Computed values

alpha-GaN, interstitial Mg, at the global minimum of its migration energy profile by HSE06 hybrid DFT (remark: a rival form or path lies close; not checked against measurements) -> lowest principal value of the defect elastic dipole, q = +2, Fermi energy at the valence-band maximum (expansion positive) 7.7 eV, elastic dipole P_mid (intermediate eigenvalue, positive for outward expansion of the crystal), charge +2, EF = VBM 16.5 eV, largest principal value of the elastic dipole tensor in charge state +2 with the Fermi level at the VBM (positive for lattice expansion) 16.5 eV
gas-phase dissociative electron attachment e⁻ + GaCl(NEt2) → GaCl⁻ + NEt2 by PBE0-D3(BJ)//ωB97X-D3(BJ) (remark: not checked against measurements) -> reaction threshold energy from thermochemistry at 0 K 0.53 eV